DFT results

Formula & Space group & System & Theory & Remark & Direction-averaged optical dielectric constant & n_avg (long-wavelength limit, mean over directions) \\
\hline
orthorhombic Al5PAsSb3 & Imm2, No. 44 & at 3 GPa & r2SCAN & doubtful & 9.259 & 3.043 \\